WC run on LaCo2GeP in I4mm (remark: doubtful: it includes the strain energy of another functional's geometry) finished: formation energy = -0.81 eV per atom
PBEsol run on CaN6 in P21/m (remark: doubtful: two programs disagree under PBEsol) finished: formation energy = -0.22 eV per atom; vs experiment: CaN6 (Fddd): formation enthalpy 14.6 kJ/mol, or 0.0216 eV/atom
r2SCAN run on AlTaY in P4/nmm finished: formation energy = -0.25 eV per atom
SCAN run on PdTe2Se3 in Pm (remark: doubtful: it includes the strain energy of another functional's geometry) finished: formation energy = -0.18 eV per atom
OFR2 run on TiHf2N in Cmmm finished: formation energy = -0.94 eV per atom
LDA run on In2SeBr4 in I4/mmm finished: formation energy = -0.61 eV per atom
HSE06 run on Ga2AgSc3 in P4/mmm finished: formation energy = -0.53 eV per atom
PET-OMat-S (machine-learned potential) run on HfCuNi in I4mm finished: formation energy = -0.36 eV per atom